According to DFT (LDA), the (010) surface of Ge3Se2Te [P21/m] (4.0 Å film) has a calculated E_g^dir of 1.397 eV. According to hybrid DFT (HSE06), the (010) surface of CuHgIS [Pna21] (slab thickness = 8.3 Å) has a calculated E_g^dir of 2.152 eV. According to MS-PBEl, an atomically thin sheet of F8HfSn2 [C2/m] (2 monolayers) has a calculated E_g^dir of 4.742 eV. According to HSEsol, ReSeTe [P-1] has a calculated E_g^dir of 1.448 eV. According to DFT (r2SCAN), an atomically thin sheet of MoS3TeW [Cm] (2 monolayers) has a calculated E_g^dir of 0.607 eV. According to hybrid DFT (HSE06), the (11-20) surface of CdGaSbSe [R3m] (slab thickness = 19.4 Å) has a calculated E_g^dir of 1.339 eV. At the HSEsol level, an atomically thin sheet of BrIS2Sc2 [Pmm2] (layer count 1) shows a calculated E_g^dir of 2.855 eV. According to HSE06+D3, a sheet of ZrPt2Se5Te [Cm] (2 layers) has a calculated E_g^dir of 1.258 eV. At the hybrid DFT (HSE06) level, the (010) surface of CuCdGaS3 [Cm] (3.8 Å film) shows a calculated E_g^dir of 2.793 eV. At the rVV10 level, At2Cd [R-3m] shows a calculated E_g^dir of 1.022 eV. According to HISS, the (010) surface of AsBi2S2 [C2/m] (slab thickness = 8.1 Å) (remark: doubtful: the gap is so narrow that the bands may be crossed or inverted) has a calculated E_g^dir of 0.079 eV. At the MS-B86bl level, the (001) surface of L-FMg2N (slab thickness = 10.0 Å) shows a calculated E_g^dir of 2.363 eV. According to HSEsol+SOC, the (100) surface of Ge2STe [P21/m] (11.5 Å film) (remark: doubtful: the cells may differ in a second way, such as a distortion that only some of them made, so their differences needn't come from the stated change) has a calculated E_g^dir of 1.365 eV. According to optB88-vdW, the (110) surface of CdHgS2 [I-42d] (8.3 Å film) has a calculated E_g^dir of 1.196 eV. At the HISS+SOC level, the (010) surface of Au2ORb4 [C2/m] (slab thickness = 8.7 Å) shows a calculated E_g^dir of 1.970 eV. According to DFT (LDA), RbNaHg2Br6 [R-3] has a calculated E_g^dir of 2.003 eV.